DFT results

Formula  Case  Method  Remark  Change in the ferromagnetic slab's spin moment on coating [μB per molecule]
pristine (0001) facet of Co  ordered monolayer of the amine C18H39N (R-NH2 → RNH2*, R = octadecyl), surface density 5.44 molecules per nm², 2 in each cell  optB88-vdW on rev-vdW-DF2 geometries  not checked against measurements; uncertain by about 0.2 μB  -0.2